Simulation summary

| formula | system | theory | remark | E$_{B}$(Ge 3d5/2) (adsorbate-free surface E$_{vac}$ = 0, calibrated to one experimental line) [eV] | XPS chemical shift of Ge 3d5/2 from the substrate component [eV] |
|---|---|---|---|---|---|
| adsorbate-free Ge(100) with buckled Ge-Ge dimers in a p(2×2) arrangement | surface Ge atom (bonded to 3 Ge, and to C of the adsorbate; 0.5 Å below the adsorbate-free surface's top heavy atom) beside intact adsorbed Pt(MeCp)Me3, surface coverage 0.78 nm⁻² | HSE06 ΔSCF on r²SCAN+rVV10 geometries | its lab check passed, but had no case like this; partly dissociated, with a bond stretched by over 18%; a 3p hole stands in for the 3d one; at best metastable, as a reacted form is lower | 33.94 | 0.12 |